According to LDA on r2SCAN+rVV10 geometries, a ferroelectric o-phase (Pca21) Hf₀.₅Zr₀.₅O₂ (001) layer between two grounded Mo (110) contacts (8 cation planes thick, ordered alloy, bcc Mo strained to fit the film, abrupt single-domain model, polarization counted from cubic fluorite, with W in place of all the outermost cations and 1 O added for each outermost cation at its top interface, polarized away from the top interface) (remark: not checked against measurements; the film became distorted at an interface) has an out-of-plane electric field E_z inside the film (negative if antiparallel to P) of -5.3 MV/cm.
According to TASK on r2SCAN+rVV10 geometries, a shorted capacitor of wurtzite Al0.67Sc0.33N (0001) between Mo(110) electrodes (8 cation planes thick, ordered alloy with zigzag chains of the rarer cation, bcc Mo strained to fit the film, single domain, with 1/3 O added for each outermost cation at its top interface, polarized toward the top interface) (remark: not checked against measurements; an interface reacted) has an out-of-plane electric field E_z inside the film (negative if antiparallel to P) of 1.7 MV/cm.
According to r2SCAN+rVV10, the short-circuited TiN(111)/wz-Al₀.₆₇Sc₀.₃₃N(0001)/TiN(111) heterostructure with each electrode terminated by its Ti plane (8 cation planes thick, zigzag ordering of the rarer cation, rock-salt TiN electrode strained to the film, abrupt single-domain, Mo substituted for all metal of the first electrode plane at the top interface, P oriented away from the top interface) (remark: not checked against measurements; the electrode is strained by up to 5.6%; an electrode reconstructed) has an out-of-plane electric field E_z inside the film (negative if antiparallel to P) of 4.7 MV/cm.
At the RPBE on r2SCAN+rVV10 geometries level, a ferroelectric o-phase (Pca21) ZrO₂ (001) layer between two grounded W (110) contacts (8 cation planes thick, bcc W strained to fit the film, abrupt single-domain model, polarization counted from cubic fluorite, with 1/2 F added for each outermost cation at its top interface, polarized toward the top interface) (remark: not checked against measurements) shows an out-of-plane electric field E_z inside the film (negative if antiparallel to P) of 0.9 MV/cm.
According to PBEsol on r2SCAN+rVV10 geometries, (0001)-oriented wurtzite Al₀.₈₆B₀.₁₄N between shorted (111)-oriented rhodium electrodes (single-domain ordered-alloy slab with 8 cation planes, minority cations forming zigzag chains, fcc rhodium strained to fit the slab, atomically abrupt interfaces) (remark: not checked against measurements) has an out-of-plane electric field E_z inside the film (negative if antiparallel to P) of -4.7 MV/cm.
According to r2SCAN+rVV10, a polar Pca2_1 Hf₀.₅Zr₀.₅O₂(001) slab between the W faces of two WN(0001) electrodes shorted together (monodomain ordered-alloy ferroelectric 8 cation layers thick, NiAs-type WN constrained to its in-plane lattice, abrupt interfaces, polarization with respect to Fm-3m fluorite) (remark: not checked against measurements; the electrode is strained by up to 7.2%; sensitive to spin) has an out-of-plane electric field E_z inside the film (negative if antiparallel to P) of 0.9 MV/cm.
According to LDA on r2SCAN+rVV10 geometries, a polar Pca2_1 ZrO₂(001) slab between the Ta faces of two TaC(111) electrodes shorted together (abrupt monodomain MFM stack, ferroelectric of 8 cation layers, rs-TaC strained to its lattice, P with respect to cubic fluorite) (remark: not checked against measurements) has an out-of-plane electric field E_z inside the film (negative if antiparallel to P) of 4.1 MV/cm.
According to PBEsol on r2SCAN+rVV10 geometries, a shorted capacitor of polar (Pca21) HfO2 (001) between Si-ended WSi2(001) electrodes (8 cation planes thick, tetragonal WSi2 strained to fit the film, abrupt single-domain model, polarization counted from cubic fluorite) (remark: not checked against measurements) has an out-of-plane electric field E_z inside the film (negative if antiparallel to P) of 5.3 MV/cm.
At the TASK on r2SCAN+rVV10 geometries level, the Ir(001)/BaTiO₃(001)/SrRuO₃(001) capacitor, listed top to bottom, with SrO-ended SrRuO₃ and tetragonal P4mm BaTiO₃, in short circuit (film of 17 cation planes, TiO₂-terminated on both sides, cubic SrRuO₃ perovskite and fcc iridium adopting the film's in-plane lattice, abrupt single-domain model, polarized away from the top interface by spontaneous reversal from the opposite polarity) (remark: not checked against measurements; sensitive to spin; a band edge is near the Fermi level in r2SCAN+rVV10, so carriers may spill into the film) shows an out-of-plane electric field E_z inside the film (negative if antiparallel to P) of -0.9 MV/cm.
At the PBEsol on r2SCAN+rVV10 geometries level, a shorted capacitor of polar (Pca21) HfO2 (001) between Ti-ended TiN(111) electrodes (8 cation planes thick, rock-salt TiN strained to fit the film, abrupt single-domain model, polarization counted from cubic fluorite, with 1/2 O added for each outermost cation at its top interface, polarized toward the top interface) (remark: not checked against measurements) shows an out-of-plane electric field E_z inside the film (negative if antiparallel to P) of -0.7 MV/cm.
According to r2SCAN+rVV10, a shorted metal-insulator-metal capacitor with VN(001) electrodes and a wurtzite Al₀.₆₇Sc₀.₃₃N(0001) dielectric (8 cation planes in the film, cation-ordered with zigzag chains of the minority species, lattice mismatch taken up by straining the rock-salt VN, sharp-interface monodomain model) (remark: not checked against measurements; sensitive to spin) has an out-of-plane electric field E_z inside the film (negative if antiparallel to P) of -4.7 MV/cm.
According to RPBE on r2SCAN+rVV10 geometries, the short-circuited IrO₂(101)/wz-ZnO(0001)/IrO₂(101) heterostructure with each electrode terminated by its O plane (8 cation planes thick, rutile IrO2 strained to fit the film, abrupt single-domain model) (remark: not checked against measurements; sensitive to spin; a band edge is near the Fermi level in r2SCAN+rVV10, so carriers may spill into the film) has an out-of-plane electric field E_z inside the film (negative if antiparallel to P) of -3.5 MV/cm.
According to TASK on r2SCAN+rVV10 geometries, the short-circuited TiN(111)/wz-AlN(0001)/TiN(111) heterostructure with each electrode terminated by its Ti plane (8 cation planes thick, rock-salt TiN strained to fit the film, abrupt single-domain model, with 1/3 N removed for each outermost cation at its top interface, polarized toward the top interface) (remark: not checked against measurements; sensitive to spin) has an out-of-plane electric field E_z inside the film (negative if antiparallel to P) of -0.6 MV/cm.
At the RPBE on r2SCAN+rVV10 geometries level, (0001)-oriented wurtzite Ga₀.₆₇Sc₀.₃₃N between shorted (111)-oriented silver electrodes (single-domain ordered-alloy slab with 8 cation planes, minority cations forming zigzag chains, fcc silver strained to fit the slab, atomically abrupt interfaces) (remark: not checked against measurements) shows an out-of-plane electric field E_z inside the film (negative if antiparallel to P) of -4.1 MV/cm.
At the RPBE on r2SCAN+rVV10 geometries level, the Pt(110)/P21/c-Hf₀.₅Zr₀.₅O₂(001)/Pt(110) heterostructure in short circuit (8 cation planes thick, ordered alloy, clamped to the polar phase's lattice, twofold axis a along the polar phase's long axis, fcc Pt strained to fit the film, abrupt single-domain model) (remark: not checked against measurements; the electrode is strained by up to 5.7%; an electrode reconstructed) shows an out-of-plane electric field strength in the film of 0.0 MV/cm.
At the RPBE on r2SCAN+rVV10 geometries level, a shorted capacitor of wurtzite GaN (0001) between MoO2-ended SrMoO3(001) electrodes (8 cation planes thick, cubic perovskite SrMoO3 strained to fit the film, abrupt single-domain model) (remark: not checked against measurements; a band edge is near the Fermi level in r2SCAN+rVV10, so carriers may spill into the film) shows an out-of-plane electric field E_z inside the film (negative if antiparallel to P) of -6.2 MV/cm.